Simulation summary

## decomposition of adsorbed Hf(NH)I to adsorbed HfI and adsorbed NH on Hf/N-terminated HfN(100)
rev-vdW-DF2 results
remark: this method missed its lab check; the saddle is mainly another motion than the bond's breaking
activation barrier from the adsorbed reactant: 2.86 eV

## TaN in No. 187, point defect S_i, S takes a site of N and pushes that atom out, under 1 bar each of H2S and H2, if no compound forms
PBEsol on rescaled r2SCAN geometries results
remark: not checked against measurements; the small cell strains the interstitial, raising its energy
log10 of the solubility in S atoms per host atom (100 °C): -94.7
log10 of the solubility in S atoms per host atom (400 °C): -53.7
log10 of the solubility in S atoms per host atom (800 °C): -34.5

## product complex of the gas-phase protonolysis Zr(N(CH3)2)4 + CH3OH → Zr(N(CH3)2)3(CH3O) + HN(CH3)2, singlet
ωB97M-V//ωB97X-D3(BJ) results
remark: not checked against measurements
enthalpy at 298 K relative to the separated reactants: -137.6 kJ/mol

## silanol-terminated alpha-cristobalite SiO2 (101) surface, 4.9 OH nm⁻², all single silanols, etch step (*O)SiF3 + HF(g) + NH3(g) → *OH + NH3(g) + SiF4(g) (HF breaking the last Si-O back bond, with NH3 as the proton's relay; once the site has reacted with 2 HF), 1.63 nm² cell
ωB97M-V//r2SCAN+rVV10 with a CCSD(T) cluster correction results
remark: not checked against measurements; a proton is already shared or passed in the adsorbed state
co-adsorption energy of both molecules before reaction (negative if bound): -1.59 eV

## hydroxylated hexagonal La2O3(0001), with 10.0 OH per nm², C atom (in C2H5Al; bonded to 2 H, C and Al) of the adsorbed product of the step O-H* + O-AlEt2* → (O)2AlEt* + C2H6 (earlier: AlEt3 monomer binds at O-H and loses Et as C2H6), coverage 0.83 per nm²
PBEsol ΔSCF on r2SCAN+rVV10 geometries results
remark: not checked against measurements; one of several forms of this termination; the surface is metastable, as it has a lower form; the product may have lower forms; a little less sure, as it converged slowly
core-level C 1s binding-energy shift (relative to C bonded to 2 H, C and Al in gaseous AlEt3): -2.10 eV

## β-Si3N4 in P63/m, C on Si's site next to Ge on Si's site, charge -1, spin 1/2, about C1 symmetry, nucleus: C with 3 N at 1.43 to 1.45 Å, part of the defect and with the most spin
r2SCAN on HSE06 geometries results
remark: in a test radical the isotropic part was over 25% off the all-electron value
isotropic ¹³C hyperfine coupling a: 210 MHz
axial ¹³C hyperfine coupling b (A∥ = a + 2b): 78.9 MHz

## uncovered (0001) face of cobalt, C atom (bonded to 2 H and 2 C; one of 2 alike) of intact adsorbed BuNH2, coverage 1.19 per nm²
PBEsol ΔSCF on r2SCAN+rVV10 geometries results
remark: not checked against measurements; the hole is probably overscreened in this small cell
core-level C 1s binding-energy shift (relative to C bonded to 2 H and 2 C in gaseous BuNH2, a mean over 2 such atoms, after adding the adsorbate-free surface's work function): -0.51 eV

## Si, point defect Ir_Si, net spin 0 μB at charge +1 and 1 μB at charge 0
DFT-HSE06 results
remark: from an extrapolated curve; such barriers missed their lab check, and real ones can be far lower
classical capture barrier from the configuration-coordinate curves (electron capture at charge +1): 0.27 eV

## monolayer of MoS2, then modified (S replaced by 2 O: 2.9 per nm²), recoil ejection of SO2 from the surface, kick along the outward normal to the group SO2 as a whole with ligands that it shared with its neighbours, which has 1 S-O and 1 O-Mo bonds to the surface and whose S lies 0.87 Å below the highest atom, 1.40 nm² cell at 0 K
r2SCAN molecular dynamics results
remark: not checked against measurements; may be off, as the trajectory didn't conserve energy well; the threshold for a recoil of one of its atoms alone could be quite different
threshold recoil energy: 2.52 eV
ratio of the threshold recoil energy to the frozen-atom removal energy: 0.83

## hydroxylated m-ZrO2(001) at a bridging OH coverage of 7.5 nm⁻², surface Zr atom (bonded to 6 O, and to O of the adsorbate; 1.1 Å below the adsorbate-free surface's top heavy atom) beside the adsorbed product of the step O-H* + Ti(OiPr)4 → O-Ti(OiPr)3* + iPrOH, coverage 0.93 per nm²
r2SCAN on r2SCAN+rVV10 geometries results
remark: the product may have lower forms
Bader charge of Zr (ground state): 2.66 e
Bader charge of Zr (with the core hole, counting its charge): 2.72 e

## IrO2 in No. 136, solute Y atoms, rich limits set by the pure elements or spontaneous vacancies, ignoring other compounds
DFT-r2SCAN results
remark: this method missed its lab check; this route is in doubt
equilibrium activation energy of diffusion by Ir vacancies, from its most stable site (Ir-rich): 8.15 eV
equilibrium activation energy of diffusion by Ir vacancies, from its most stable site (O-rich): 5.29 eV

## NO on iridium(111) with a Me-amd precoverage of 2.5 per nm², 1.61 nm² cell, Me-amd: N,N'-dimethylacetamidinate
RPBE//rev-vdW-DF2 results
remark: the same calculation in rev-vdW-DF2 missed its lab check on clean surfaces; the clean surface's cell may differ in width
change in adsorption energy from the clean surface (positive if weaker): -0.25 eV

## the reaction CH3CCHCCH* → CH3CCHC* + CH* on Al-terminated Ni2Al3(10-11)
harmonic transition-state theory on RPBE//rev-vdW-DF2 results
log10 of the forward rate constant in s⁻¹ (200 °C): -2.2
log10 of the forward rate constant in s⁻¹ (300 °C): 0.6
log10 of the forward rate constant in s⁻¹ (400 °C): 2.5
log10 of the backward rate constant in s⁻¹ (300 °C, per site at unit coverages): -9.0

## TiN in No. 225, vacancy-mediated migration of Sn, on N's site, paired with a vacancy of N
optB86b-vdW on r2SCAN geometries results
remark: not checked against measurements; activation energies built on it missed their lab check
migration barrier (in all three dimensions): 3.08 eV
top of the highest hop in which the guest moves (above the lowest guest-vacancy pair): 1.72 eV

## amorphous-phase In2O3, O atom (bonded to 3 In; 3.02 Å from the defect) at interstitial H (charge -1; as a hydroxyl; nearest metals In at 2.3 Å, In at 2.7 Å, In at 2.7 Å, In at 2.8 Å and In at 3.1 Å)
HSE06 on r2SCAN geometries results
remark: such values missed their lab check; a learned potential made the glass; it may ionize in a larger cell; metals trap two of the electrons, and in HSE06 such forms are almost never as stable as charge +1; includes a lasting rearrangement of the glass
quadrupole coupling C_Q of ¹⁷O: 5.20 MHz

## TiSi in Pnma, Pt migration by the vacancy mechanism, on Ti's site, paired with a vacancy of Ti, axes b < c < a
PBEsol on r2SCAN geometries results
remark: not checked against measurements; activation energies built on it missed their lab check
migration barrier (along [010]): 3.29 eV
upper bound on the migration barrier (in all three dimensions): 3.78 eV
top of the highest hop in which the guest moves (above the lowest guest-vacancy pair): 1.36 eV